Ge2STe [No. 11], (010) surface, film thickness 8.0 Å by LDA → EA 4.35 eV